Task: estimate the TPSS result for CdMnTe₂ [Pmmm, No. 47] (remark: doubtful).
Answer: density of states within about 0.4 eV of the Fermi level 0.185 states/eV per atom

Task: estimate the LDA result for ordered Ta₀.₂₅Nb₀.₇₅S₂ [P2/m, No. 10].
Answer: density of states within about 0.4 eV of the Fermi level 0.575 states/eV per atom

Task: estimate the r2SCAN result for ZrNi4As2 [P42/mnm] (-1% biaxial strain in the (001) plane).
Answer: density of states within about 0.4 eV of the Fermi level 0.673 states/eV per atom

Task: estimate the r2SCAN result for ordered Ni₂Ge₀.₇₅Si₀.₂₅ [Imm2, No. 44].
Answer: density of states within about 0.4 eV of the Fermi level 0.511 states/eV per atom